Simulation summary

| formula | system | theory | remark | result |
|---|---|---|---|---|
| gaseous RuCl2Br | name: bromodichlororuthenium | r2SCAN-D4//ωB97X-D3(BJ) | not checked against measurements; a ground state's spin is unsure | adiabatic ionization potential 9.11 eV |
| gaseous SnMe(tBu) | name: (tert-butyl)(methyl)tin | ωB97M-V//ωB97X-D3(BJ) | not checked against measurements | adiabatic ionization potential 7.14 eV |
| gaseous CH3CH2SSCH2CH2 | - | ωB97M-V//ωB97X-D3(BJ) | not checked against measurements | ionization energy (adiabatic, cation rearranged) 6.20 eV |
| gaseous RuO2I | name: iododioxoruthenium | ωB97M-V//ωB97X-D3(BJ) | not checked against measurements; a ground state's spin is unsure | adiabatic ionization potential 9.83 eV |
| gaseous CrF5 | name: chromium pentafluoride | PBE0-D3(BJ)//ωB97X-D3(BJ) | not checked against measurements; a ground state's spin is unsure | IE_ad (cation made up of loosely associated fragments) 13.03 eV |
| gaseous NF3 | name: nitrogen trifluoride | CCSD(T)//ωB97X-D3(BJ) | not checked against measurements | adiabatic ionization potential 12.60 eV; adiabatic electron affinity with substantial bond lengthening in the anion 1.24 eV; vertical detachment energy (VDE) of the highly stretched anion 3.51 eV |
| gaseous CoI(CO) | name: carbonyliodocobalt | B2GP-PLYP-D3(BJ)//ωB97X-D3(BJ) | not checked against measurements; a ground state's spin is unsure | adiabatic ionization potential 9.03 eV |
| gaseous Ge(SiH3)2 | name: bis(silyl)germanium | ωB97M-V//ωB97X-D3(BJ) | not checked against measurements | adiabatic ionization potential 7.76 eV; vertical electron affinity 1.69 eV; adiabatic electron affinity Eea 1.93 eV; VDE (anion) 2.09 eV |
| gaseous GeCl4(NH3) | name: amminetetrachlorogermanium | r2SCAN-D4//ωB97X-D3(BJ) | not checked against measurements; DFT may falsely share the charge between the ion's pieces | IE_ad (cation made up of loosely associated fragments) 9.24 eV |
| gaseous AsCl3 | name: arsenic trichloride | B2GP-PLYP-D3(BJ)//ωB97X-D3(BJ) | not checked against measurements | adiabatic ionization potential 10.33 eV; adiabatic electron affinity Eea 1.78 eV; VDE (anion) 3.79 eV |
| gaseous GaFI2 | name: fluorodiiodogallium | PBE0-D3(BJ)//ωB97X-D3(BJ) | not checked against measurements | adiabatic ionization potential 9.72 eV; adiabatic electron affinity Eea 2.07 eV |
| gaseous BH2(NHtBu) | name: (tert-butylamino)borane | CCSD(T)//ωB97X-D3(BJ) | not checked against measurements | adiabatic ionization potential 9.41 eV |
| gaseous P(NHMe)2 | name: bis(methylamido)phosphorus | ωB97M-V//ωB97X-D3(BJ) | not checked against measurements | adiabatic ionization potential 5.46 eV |
| gaseous SiFCl2 | name: dichlorofluorosilyl radical | CCSD(T)//ωB97X-D3(BJ) | - | adiabatic ionization potential 8.12 eV; adiabatic electron affinity Eea 2.79 eV |
| gaseous NiCl2(OMe2) | name: dichloro(dimethyl ether)nickel | PBE0-D3(BJ)//ωB97X-D3(BJ) | not checked against measurements; a ground state's spin is unsure | adiabatic ionization potential 9.59 eV |
| gaseous InF2(py) | name: difluoro(pyridine)indium | ωB97M-V//ωB97X-D3(BJ) | not checked against measurements | adiabatic ionization potential 6.85 eV |
| gaseous Ru(NMe2)2 | name: bis(dimethylamido)ruthenium | B2GP-PLYP-D3(BJ)//ωB97X-D3(BJ) | not checked against measurements; spin-contaminated | adiabatic ionization potential 6.25 eV; vertical electron affinity 0.54 eV |
| gaseous PH2Cl | name: chlorophosphine | B2GP-PLYP-D3(BJ)//ωB97X-D3(BJ) | not checked against measurements | adiabatic ionization potential 9.55 eV; adiabatic electron affinity Eea 0.65 eV; VDE (anion) 2.42 eV |
| gaseous Ta(NEt2) | name: (diethylamido)tantalum | ωB97M-V//ωB97X-D3(BJ) | not checked against measurements; a ground state's spin is unsure | ionization energy (adiabatic, cation rearranged) 6.45 eV |
| gaseous SiCl(PH3) | name: chloro(phosphine)silicon | ωB97M-V//ωB97X-D3(BJ) | not checked against measurements | adiabatic ionization potential 6.46 eV |
| gaseous AlH2(SMe2) | name: (dimethyl sulfide)dihydridoaluminium | ωB97M-V//ωB97X-D3(BJ) | not checked against measurements | adiabatic ionization potential 5.38 eV |
| gaseous RuF3 | name: ruthenium trifluoride | B2GP-PLYP-D3(BJ)//ωB97X-D3(BJ) | not checked against measurements; a ground state's spin is unsure | adiabatic ionization potential 10.59 eV |
| gaseous ZrF3(PMe3) | name: trifluoro(trimethylphosphine)zirconium | ωB97M-V//ωB97X-D3(BJ) | not checked against measurements | adiabatic ionization potential 5.50 eV |
| gaseous MnCl(CO)4 | name: tetracarbonylchloromanganese | r2SCAN-D4//ωB97X-D3(BJ) | not checked against measurements | adiabatic ionization potential 9.10 eV; vertical electron affinity 2.20 eV; adiabatic electron affinity Eea 2.62 eV; VDE (anion) 2.79 eV |
| gaseous CClBrI2 | name: bromochlorodiiodomethane | CCSD(T)//ωB97X-D3(BJ) | not checked against measurements | ionization energy (adiabatic, cation rearranged) 9.20 eV; vertical electron affinity 1.10 eV; adiabatic electron affinity Eea 1.84 eV; VDE (anion) 2.56 eV |
| gaseous NFBr2 | name: dibromofluoroamine | r2SCAN-D4//ωB97X-D3(BJ) | not checked against measurements | adiabatic ionization potential 9.67 eV; vertical electron affinity 1.34 eV; adiabatic electron affinity with substantial bond lengthening in the anion 2.68 eV; vertical detachment energy (VDE) of the highly stretched anion 3.45 eV |
| gaseous CH3CF2 | name: 1,1-difluoroethyl radical | B2GP-PLYP-D3(BJ)//ωB97X-D3(BJ) | - | adiabatic ionization potential 7.75 eV; adiabatic electron affinity Eea 0.60 eV |
| gaseous Ga(CF3)3 | name: tris(trifluoromethyl)gallium | PBE0-D3(BJ)//ωB97X-D3(BJ) | not checked against measurements | adiabatic ionization potential 10.13 eV; vertical electron affinity 1.44 eV; adiabatic electron affinity Eea 2.22 eV; VDE (anion) 3.37 eV |
| gaseous GaH | name: gallium monohydride | B2GP-PLYP-D3(BJ)//ωB97X-D3(BJ) | not checked against measurements | adiabatic ionization potential 8.36 eV; vertical electron affinity 0.05 eV |
| gaseous TiF2 | name: titanium difluoride | CCSD(T)//ωB97X-D3(BJ) | not checked against measurements | adiabatic ionization potential 7.88 eV; adiabatic electron affinity Eea 1.10 eV; VDE (anion) 1.16 eV |
| gaseous TiCl3(NEt2) | name: trichloro(diethylamido)titanium | PBE0-D3(BJ)//ωB97X-D3(BJ) | not checked against measurements; the ion is at best metastable | adiabatic ionization potential 8.41 eV |
| gaseous IO | name: iodine monoxide | CCSD(T)//ωB97X-D3(BJ) | - | adiabatic ionization potential 9.68 eV |